{"formula": "cesium rubidium potassium bromide (CsRbK4Br6)", "sg": "C2/m", "xc": "EV93", "CBM effective mass [m_e]": 0.42}
{"formula": "strontium rhodium aluminum silicide (SrRhAl4Si2)", "sg": "P4/mmm", "case": "gallium atom occupying an aluminum lattice site, 1 out of 16", "xc": "HSE06", "DOS within ~0.4 eV of E_F [states/eV per atom]": 0.183}